First-principles data

Q: What does PBEsol give for the band of the C-C stretch of CH bonded to two C and Ir (mixed with the scissor of CH2 bonded to two C; bend of CH bonded to two C and Ir; one mode per cell) at the reacting site after the step O-H* + Ir(MeCp)(chd) → O-Ir(chd)* + MeCpH (chd = 1,3-cyclohexadiene) on Q³ α-cristobalite SiO2(101) surface (4.9 SiOH nm⁻²) (cell area 1.6 nm²) (remark: not checked against measurements; the product may have lower forms; rough, from few k-points)?
A: The sum of the two in-plane components of the infrared intensity per cell is 17 km/mol.